Simulation summary

| compound | space group | case | functional | remark | result |
|---|---|---|---|---|---|
| Cs3AuBr2 | I4/mmm | - | WC | - | electron band mass 0.51 m_0 |
| magnesium germanium nitride (MgGeN2) | P3m1, no. 156 | -3% uniaxial strain along [0001] | GGA-PBEsol | - | energy difference ΔE with respect to the unstrained lattice 8.641 meV/atom; uniaxial tensile stress (negative in compression) -7.395 GPa |
| Ru2Pt | Immm, no. 71 | - | r²SCAN | - | computed energy band gap 0.00 eV |
| Ba2ZrTiN4 | I-4, no. 82 | - | mBJ | doubtful | electron band mass 1.52 m_0 |